formula, symmetry, system, method, remark, result, experiment
MgSeO4, I-4, -, MS0, -, mean atomic volume 18.5 Å³ per atom, -
Ti2NbSb, P4/mmm, -, MACE-MPA-0 (machine-learned potential), without LO-TO splitting, highest optical phonon frequency at Γ 197 cm⁻¹, -
zinc metagermanate, "Amm2, orthorhombic", +2% uniaxial strain parallel to [010], rigid-ion Morse (force field), -, mean atomic volume 14.1 Å³ per atom, -
LaYPd2, "Pm, monoclinic", -, HSE06, -, computed E_gap 0.00 eV, -
L12 FePt3, Pm-3m, +1.6% biaxial strain in the (001) plane, r²SCAN, not the ground state, net spin moment 1.19 Bohr magnetons per atom, "unstrained FePt3 (disordered fcc, Fm-3m): saturation moment per atom 1 μB (disordered by cold working, low temperature)"
In5P2As3, "R3m, rhombohedral", -, HLE16, -, average electron effective mass 0.04 m₀, -
CsLuSe2, "P63/mmc, hexagonal", -, r²SCAN, -, formation energy per atom -1.96 eV atom⁻¹, -
LiSbTe2, R-3m, -, GGA-PBEsol, doubtful, static dielectric constant ε0 98.1, -
GaNH2, "R3m, rhombohedral", -, RS-DDH, -, computed E_gap 5.64 eV, -
YW2Si2C, "P4/mmm, tetragonal", -, GGA-PBEsol, -, bulk modulus 201 GPa, -
Hg2Cd3S4Se, "R3m, rhombohedral", +2% equibiaxial strain in (0001), HISS, -, computed E_gap 1.16 eV, -
Ni5Ag, "Cmmm, orthorhombic", cell parameters taken from Ni5In, GGA-PBEsol, -, D(E) averaged from about 0.2 eV below to about 0.2 eV above EF 1.738 states/eV per atom; electron spin polarization in an energy window around EF -79.39 %; highest spin moment of any atom 0.619 μ_B, -